Pd4ZnSr (space group Cmmm) | SevenNet-l3i5 (machine-learned potential) (remark: doubtful: the cell and its end members may not have kept one structure) | energy of mixing from SrZn5 and SrPd5 in the P6/mmm structure -204.5 meV/atom